Simulation summary

SiO₂(101) in the α-cristobalite phase functionalized with Si-H groups at 4.9 nm⁻², HfCl4 adsorbed, 1.63 nm² supercell / HSE06-D3(BJ)//r2SCAN+rVV10 (remark: not checked against measurements) / E_ads of the molecule (negative = bound) -0.55 eV